Simulation summary

| compound | symmetry | system | method | density of states within about 0.4 eV of the Fermi level [states/eV per atom] |
|---|---|---|---|---|
| La2Pt2Ge3 | P21/m | - | optB86b-vdW | 0.429 |
| Mg2TaAlB8 | P6/mmm | neutral Al vacancy, 48-atom cell | vdW-DF-cx | 0.200 |